DFT results

* InMgBr$_{3}$ (Pnma, #62): HSE06@PBE calculated VBM–CBM gap 2.60 eV
* CdZnMg$_{4}$O$_{6}$ (C2, #5): mTASK calculated VBM–CBM gap 3.74 eV
* Sn$_{2}$PdAg$_{5}$ (R3m, #160): DFT-HSE06 calculated VBM–CBM gap 0.00 eV
* I$_{2}$Br (C2, #5), +0.5% [100] uniaxial strain: GW (G₀W₀@HSE06) (remark: doubtful: the step to a band edge, which was taken from another method's bands, may not hold here) calculated VBM–CBM gap 2.89 eV
* HfWS$_{4}$ (P$\bar{6}$m2, #187): r²SCAN+D3(BJ) calculated VBM–CBM gap 0.00 eV
* Zr$_{2}$La$_{2}$O$_{7}$ (Fd$\bar{3}$m, #227), +2.4% (111) biaxial strain, out-of-plane dimension fixed: RS-DDH calculated VBM–CBM gap 6.16 eV
* Cr4BC (I422), +0.8% biaxial strain in the (001) plane: DFT-PBEsol calculated VBM–CBM gap 0.00 eV
* SnZrS$_{2}$Se$_{2}$ (P3m1, #156), under biaxial strain of +2.4% in the (0001) plane: GW (G₀W₀@PBE) calculated VBM–CBM gap 1.27 eV